{"compound": "corundum (aluminum oxide)", "system": "Hf_{Al}–Vac_{O} complex, charge 0, spin 1/2, about C1 symmetry, nucleus: Al with 5 O at 1.88 to 2.02 Å, 2.91 Å from the atom with the most spin", "method": "PBEsol on HSE06 geometries", "remark": "the isotropic part lacks core polarization", "isotropic hyperfine parameter a for ²⁷Al [MHz]": 189, "b(²⁷Al) = (A∥ − A_iso)/2 [MHz]": 9.52}